DFT results

r2SCAN meta-GGA predicts that CaO₈V₃ [P2₁/m, #11] has an avg. 1NN shell distance (Ca site) of 2.304 Å. r2SCAN meta-GGA gives Ca₂N₃Nb [C2/c, #15] an avg. 1NN shell distance (Ca site) of 2.542 Å.